Compound  Space group  Method  Remark  LO(Γ) frequency [1/cm]
zero-dimensional perovskite Cs4PbBr6  R-3c  r²SCANh  the highest of several in any direction  127
trigonal Li₂ZrF₆  -  PBE0  the highest of several in any direction  628